Calculated properties

monoclinic SnGe (space group P21/m), neutral v_{Ge} (next to 4 Sn), supercell size: 24 atoms
functional: r2SCAN meta-GGA
average DOS within approximately ±0.4 eV of the Fermi level: 0.220 states/eV per atom

δ-AuSn (space group P63/mmc), Pd substituting for Au, 25% Pd
functional: DFT (PBEsol)
average DOS within approximately ±0.4 eV of the Fermi level: 0.339 states/eV per atom

monoclinic VCrP2Se8 (space group C2)
functional: DFT-LDA
average DOS within approximately ±0.4 eV of the Fermi level: 0.391 states/eV per atom
spin polarization around the Fermi energy: 64.80 %
largest single-site spin moment (m_max): 2.792 Bohr magnetons

vaesite (nickel disulphide), Se_{S}, 12.5% Se-doped
functional: WC+SOC
average DOS within approximately ±0.4 eV of the Fermi level: 0.712 states/eV per atom

tetragonal YTi2Ga4 (space group I4/mmm), Si_{Ga}, 25% Si-doped
functional: DFT-LDA
average DOS within approximately ±0.4 eV of the Fermi level: 0.673 states/eV per atom

tetragonal LiFeP (space group P4/nmm)
functional: DFT (PBE)
average DOS within approximately ±0.4 eV of the Fermi level: 0.496 states/eV per atom

orthorhombic InNa3O2 (space group Pmmm)
functional: SCAN
average DOS within approximately ±0.4 eV of the Fermi level: 0.237 states/eV per atom

rhombohedral TiTaCN (space group R3m), Bi_{Ti}, 1/13 substitution
functional: DFT (PBEsol)
average DOS within approximately ±0.4 eV of the Fermi level: 0.324 states/eV per atom

CsTeO4 (space group I41/amd)
functional: r2SCAN meta-GGA
average DOS within approximately ±0.4 eV of the Fermi level: 0.843 states/eV per atom

rhombohedral SnSiGe2 (space group R3m), neutral v_{Sn} (site 1 of 2), supercell size: 32 atoms
functional: r2SCAN meta-GGA
average DOS within approximately ±0.4 eV of the Fermi level: 0.218 states/eV per atom

hcp Re (space group P63/mmc), W substituting for Re, 1 in 36
functional: DFT (PBE)
average DOS within approximately ±0.4 eV of the Fermi level: 0.840 states/eV per atom

orthorhombic NbWS4 (space group Pmma)
functional: rev-vdW-DF2
average DOS within approximately ±0.4 eV of the Fermi level: 0.502 states/eV per atom

A15 vanadium-gallium (space group Pm-3n), Cd_{Ga}, 1/8 substitution
functional: DFT (PBE)
remark: doubtful
average DOS within approximately ±0.4 eV of the Fermi level: 1.437 states/eV per atom
net spin magnetic moment per cell: 0.002 Bohr magnetons

Zr3TaC4 (space group R-3m), neutral Zr vacancy (site 2 of 2), 32-atom cell
functional: DFT (PBEsol)
average DOS within approximately ±0.4 eV of the Fermi level: 0.298 states/eV per atom

cubic TaCo2 (space group Fd-3m), Au_{Co}, 1/16 substitution
functional: DFT (PBE)
average DOS within approximately ±0.4 eV of the Fermi level: 1.354 states/eV per atom
spin polarization around the Fermi energy: -10.21 %
largest single-site spin moment (m_max): 0.303 Bohr magnetons

trigonal Ga2NP (space group P3m1), Al_{Ga} (next to 1 N), 1/18 substitution
functional: AM05
remark: doubtful
average DOS within approximately ±0.4 eV of the Fermi level: 0.068 states/eV per atom

monoclinic ZrTiN2 (space group P2/m)
functional: RPBE
average DOS within approximately ±0.4 eV of the Fermi level: 0.379 states/eV per atom

orthorhombic Zr3Ti4N7 (space group Immm)
functional: DFT-LDA
average DOS within approximately ±0.4 eV of the Fermi level: 0.362 states/eV per atom

rhombohedral RuAu4 (space group R-3m), +1.5% biaxial epitaxial strain on (0001), i.e. {111} referred to the cubic parent cell
functional: DFT (PBE)
average DOS within approximately ±0.4 eV of the Fermi level: 0.689 states/eV per atom
spin polarization around the Fermi energy: -3.59 %
largest single-site spin moment (m_max): 0.909 Bohr magnetons

cubic columbium carbide (NbC) (space group F-43m), Sb_{Nb}, 1/16 substitution
functional: DFT-LDA
average DOS within approximately ±0.4 eV of the Fermi level: 0.490 states/eV per atom

ScInAlAs3 (space group P3m1), C substituting for As (next to 3 In and 3 Sc), 16.7% C
functional: DFT (PBEsol)
average DOS within approximately ±0.4 eV of the Fermi level: 0.358 states/eV per atom

ZrGa2-type TiAl2, neutral v_{Ti}, supercell size: 36 atoms
functional: DFT (PBE)
average DOS within approximately ±0.4 eV of the Fermi level: 0.521 states/eV per atom

orthorhombic TiIrO4 (space group Cmmm), neutral v_{Ti}, supercell size: 24 atoms
functional: DFT (PBEsol)
average DOS within approximately ±0.4 eV of the Fermi level: 0.563 states/eV per atom

moncheite (platinum ditelluride), Bi_{Te}, 1/18 substitution
functional: optB88-vdW
average DOS within approximately ±0.4 eV of the Fermi level: 0.368 states/eV per atom

trigonal YSc2N3 (space group P-3m1), neutral v_{Y}, supercell size: 24 atoms
functional: DFT (PBE)
average DOS within approximately ±0.4 eV of the Fermi level: 0.352 states/eV per atom

epsilon-dititanium nitride
functional: DFT-LDA
average DOS within approximately ±0.4 eV of the Fermi level: 0.511 states/eV per atom

trigonal TiSnPtSe6 (space group P3m1)
functional: r2SCAN+rVV10
average DOS within approximately ±0.4 eV of the Fermi level: 0.218 states/eV per atom

rock-salt ZrN (space group Fm-3m), O substituting for N, 1 in 16
functional: DFT (PBE)
average DOS within approximately ±0.4 eV of the Fermi level: 0.323 states/eV per atom

D023 zirconium trialuminide (space group I4/mmm)
functional: SCAN
average DOS within approximately ±0.4 eV of the Fermi level: 0.254 states/eV per atom

CsCl-type SiRu (space group Pm-3m), neutral v_{Ru}, supercell size: 32 atoms
functional: r2SCAN meta-GGA
average DOS within approximately ±0.4 eV of the Fermi level: 0.188 states/eV per atom

orthorhombic ZrTiSi4 (space group F222), neutral B_{i}, supercell size: 36 atoms
functional: DFT (PBEsol)
average DOS within approximately ±0.4 eV of the Fermi level: 0.288 states/eV per atom

CuS2 (space group Pa-3), neutral S vacancy, 24-atom cell
functional: DFT (PBE)
average DOS within approximately ±0.4 eV of the Fermi level: 0.537 states/eV per atom